DFT results

formula, symmetry, method, result
PdAlO2, R-3m, DFT (r2SCAN), nearest-neighbour bond length d(Al–O) 1.89 angstrom; nearest-neighbour bond length d(Pd–O) 2.03 angstrom
Tl2ReF7, C2/c, DFT (r2SCAN), conduction-band effective mass along b 10 m_0; effective mass mn* for electrons 18° away from the a axis 13 m_0; me* (18° from c*) 33 m_0